Calculated properties

r2SCAN+U gives hexagonal MnInO3 (indium manganite) (space group P6_3cm) (at 600 K) a frequency below which phonons contribute 50% of κ_L in 100 nm grains of 82 cm⁻¹ and a frequency below which phonons contribute 90% of κ_L in 100 nm grains of 339 cm⁻¹.

hybrid DFT (HSE06) gives hexagonal Ba1 Li1 P1 (space group P6_3/mmc) a high-frequency relative permittivity of 7.21, a refr. index of 2.69, an optical anisotropy Δn of 0.207, a sub-gap reflectivity R of 0.209 and a clamped-ion polarisability of 12.3 Å³ per formula unit.